Simulation summary

[ωB97M(2) with measured sublimation enthalpies and rev-vdW-DF2's formation energy of the solid] reaction 1/2 [RhCl(PF3)2]2(g) + 4/3 AlH3(N(CH3)3)(g) → RhAl(s) + 1/3 AlCl3(g) + 4/3 N(CH3)3(g) + 2 PF3(g) + 2 H2(g) (remark: the same calculation in ωB97M-V missed its lab check): 298 K reaction enthalpy = -1.86 eV
[optB88-vdW//rev-vdW-DF2] H/Mo3Si(110) adlayer system with atomic H on the Si termination, 1.35 nm² cell (remark: not checked against measurements; lies above a mixture of thinner and denser layers in rev-vdW-DF2): ΔEf per adsorbate at 3.0 nm^-2 vs. H2(g), mean = -0.06 eV, ΔEf per adsorbate at 5.9 nm^-2 vs. H2(g), mean = -0.09 eV, ΔEf per adsorbate at 8.9 nm^-2 vs. H2(g), mean = -0.08 eV, ΔEf per adsorbate at 11.8 nm^-2 vs. H2(g), mean = -0.09 eV
[harmonic transition-state theory on RPBE//rev-vdW-DF2] N2H4* dissociation to 2 NH2* on the Ru(0001) surface covered with 5.9 NH per nm², 1.02 nm² cell (remark: any barrier to entering the layer is left out): log10 of the reactive sticking coefficient at 300 °C, neglecting site blocking by the layer = -4.2
[r2SCAN meta-GGA] WSi2 (I4/mmm), free-standing 1.65 nm diameter [110] nanowire, 72 atoms per repeat, as W24Si48, 300 K, current along the wire (remark: not checked against measurements; magnetic here, unlike the bulk, perhaps spuriously; functionals differ widely on its moments; its moments gain little, and may vanish with more k-points; the k-mesh may miscount a channel): conductance in the ballistic limit = 4.51 G₀, specific ballistic conductance Gb/A = 0.164 ×10¹⁵ S/m², ballistic conductance per unit area relative to bulk = 1.25, conductivity ratio σ/σ_bulk assuming equal, constant relaxation times = 0.284, percentage of ballistic conductance carried by majority-spin electrons = 65 %